First-principles data

Within r²SCAN+D3(BJ), monoclinic As<sub>2</sub>Se<sub>3</sub> (+2.25% biaxial strain in the (010) plane) is found to have an energy relative to the unstrained cell of 5.868 meV/atom and a mean in-plane stress, positive in tension of 1.522 GPa.
Cs<sub>2</sub>HfCl<sub>4</sub>Br<sub>2</sub> in No. 12 (+1% biaxial strain in the (100) plane) was studied in r²SCAN, where its energy relative to the unstrained cell equals 0.487 meV/atom and its mean in-plane stress, positive in tension equals 0.226 GPa.
Within PET-OMat-S (machine-learned potential), wurtzite ZnTe in P63mc (+1.12% shear strain between [1-100] and [11-20]) is found to have an energy relative to the unstrained cell of 0.204 meV/atom and a shear stress of 0.209 GPa.
Within PBEsol+D3(BJ), MgHgO<sub>2</sub> in No. 166 (+2% uniaxial strain along [1-100], other dimensions held) is found to have an energy relative to the unstrained cell of 2.283 meV/atom and a uniaxial stress, positive in tension of 2.790 GPa.
Within GGA-PBEsol, LiScC in F-43m (-2% uniaxial strain along [111]) is found to have an energy relative to the unstrained cell of 2.040 meV/atom and a uniaxial stress, positive in tension of -2.541 GPa.
MgZnCd2Te4 in Cm (-3% biaxial strain in the (010) plane) was studied in LDA, where its energy relative to the unstrained cell equals 12.18 meV/atom and its mean in-plane stress, positive in tension equals -2.046 GPa.
Al<sub>3</sub>P<sub>2</sub>As in No. 119 (+2% biaxial strain in the (001) plane) was studied in PET-OMAD-S+D3(BJ) (machine-learned potential), where its energy relative to the unstrained cell equals 5.442 meV/atom and its mean in-plane stress, positive in tension equals 2.090 GPa.
HgZn3S2Se2 in Pm (+2% uniaxial strain along [100]) was studied in GGA-PBEsol, where its energy relative to the unstrained cell equals 2.755 meV/atom and its uniaxial stress, positive in tension equals 2.005 GPa.
PoCl in C2/m (+2.25% biaxial strain in the (001) plane, other dimensions held) was studied in LDA (remark: doubtful: it relaxed to a cell whose proportions differ from the given one's by over 8%), where its energy relative to the unstrained cell equals 6.769 meV/atom and its mean in-plane stress, positive in tension equals 1.571 GPa.
Within optB86b-vdW, half-Heusler TiPtGe in F-43m (-3% biaxial strain in the (110) plane) is found to have an energy relative to the unstrained cell of 28.81 meV/atom and a mean in-plane stress, positive in tension of -9.171 GPa.
MgCdZn<sub>2</sub>S<sub>4</sub> in No. 160 (-3.6% uniaxial strain along [11-20], other dimensions held) was studied in GGA-PBEsol, where its energy relative to the unstrained cell equals 8.986 meV/atom and its uniaxial stress, positive in tension equals -3.824 GPa.
Within rVV10, GeBiTe<sub>2</sub>Se in No. 5 (+0.5% biaxial strain in the (001) plane) is found to have an energy relative to the unstrained cell of 0.327 meV/atom and a mean in-plane stress, positive in tension of 0.316 GPa.
ZrGeO4 in I41/a (+1.6% biaxial strain in the (100) plane, other dimensions held) was studied in r²SCAN, where its energy relative to the unstrained cell equals 8.142 meV/atom and its mean in-plane stress, positive in tension equals 7.466 GPa.
8H-ZnS in No. 186 (-0.8% biaxial strain in the (11-20) plane) was studied in MACE-MPA-0 (machine-learned potential), where its energy relative to the unstrained cell equals 0.987 meV/atom and its mean in-plane stress, positive in tension equals -0.981 GPa.
NaCl-type InTe (-3% uniaxial strain along [111]) was studied in CHGNet 0.3.0 (machine-learned potential), where its energy relative to the unstrained cell equals 0.014 meV/atom and its uniaxial stress, positive in tension equals -0.023 GPa.
CuNbO<sub>3</sub> in No. 12 (+1.6% biaxial strain in the (001) plane) was studied in r²SCAN, where its energy relative to the unstrained cell equals 2.214 meV/atom and its mean in-plane stress, positive in tension equals 1.593 GPa.
Within PET-OMat-S (machine-learned potential), Zr<sub>2</sub>MoAu in No. 225 (+3% biaxial strain in the (001) plane) is found to have an energy relative to the unstrained cell of 18.21 meV/atom and a mean in-plane stress, positive in tension of 5.110 GPa.
Within r²SCAN, sphalerite ZnSe (+1.12% shear strain between [110] and [001]) is found to have an energy relative to the unstrained cell of 0.363 meV/atom and a shear stress of 0.457 GPa.
KTl<sub>2</sub>TaO<sub>4</sub> in No. 8 (-1% biaxial strain in the (001) plane) was studied in GGA-PBEsol, where its energy relative to the unstrained cell equals 0.678 meV/atom and its mean in-plane stress, positive in tension equals -0.528 GPa.
Within GGA-PBEsol, CdMgZnSSe<sub>2</sub> in No. 9 (+0.75% uniaxial strain along [010]) is found to have an energy relative to the unstrained cell of 0.229 meV/atom and a uniaxial stress, positive in tension of 0.403 GPa.
TiGeO<sub>4</sub> in No. 119 (-2.4% biaxial strain in the (110) plane) was studied in r²SCAN, where its energy relative to the unstrained cell equals 11.18 meV/atom and its mean in-plane stress, positive in tension equals -6.890 GPa.
GaAlSSe<sub>2</sub> in No. 9 (-3% biaxial strain in the (001) plane) was studied in LDA, where its energy relative to the unstrained cell equals 14.23 meV/atom and its mean in-plane stress, positive in tension equals -3.550 GPa.
Within MACE-MPA-0 (machine-learned potential), Mo<sub>2</sub>IrRh in No. 123 (+1.6% biaxial strain in the (001) plane) is found to have an energy relative to the unstrained cell of 12.71 meV/atom and a mean in-plane stress, positive in tension of 8.352 GPa.
Ga<sub>3</sub>AlN<sub>4</sub> in No. 215 (+0.8% biaxial strain in the (001) plane) was studied in r²SCAN, where its energy relative to the unstrained cell equals 1.124 meV/atom and its mean in-plane stress, positive in tension equals 2.103 GPa.
PdSeO3 in P21/m (-2.4% biaxial strain in the (001) plane) was studied in r²SCAN+rVV10, where its energy relative to the unstrained cell equals 2.248 meV/atom and its mean in-plane stress, positive in tension equals -1.003 GPa.
Within PET-MAD-S 1.6 (machine-learned potential), Tl2H2I3Br in Fmm2 (-1% biaxial strain in the (001) plane) is found to have an energy relative to the unstrained cell of 0.605 meV/atom and a mean in-plane stress, positive in tension of -0.305 GPa.
GdCuMnGe<sub>2</sub> in No. 119 (-1.2% biaxial strain in the (100) plane) was studied in SevenNet-l3i5 (machine-learned potential), where its energy relative to the unstrained cell equals 1.771 meV/atom and its mean in-plane stress, positive in tension equals -1.386 GPa.
Within PET-MAD-S 1.6 (machine-learned potential), CsYHgF6 in P312 (+1% uniaxial strain along [0001]) is found to have an energy relative to the unstrained cell of 0.113 meV/atom and a uniaxial stress, positive in tension of 0.160 GPa.
CdHgZn<sub>2</sub>S<sub>4</sub> in No. 160 (-4.5% uniaxial strain along [11-20]) was studied in LDA, where its energy relative to the unstrained cell equals 9.403 meV/atom and its uniaxial stress, positive in tension equals -3.116 GPa.
AgGaCl<sub>3</sub>Br in No. 1 (-2% uniaxial strain along [100]) was studied in GGA-PBEsol, where its energy relative to the unstrained cell equals 0.163 meV/atom and its uniaxial stress, positive in tension equals -0.088 GPa.
GeSi<sub>3</sub> in No. 59 (+3% biaxial strain in the (001) plane, other dimensions held) was studied in GFN1-xTB (tight binding), where its energy relative to the unstrained cell equals 20.25 meV/atom and its mean in-plane stress, positive in tension equals 4.310 GPa.
CuAu-ordered CuAlSe<sub>2</sub> (-1.6% uniaxial strain along [110]) was studied in r²SCAN+D3(BJ), where its energy relative to the unstrained cell equals 0.654 meV/atom and its uniaxial stress, positive in tension equals -0.623 GPa.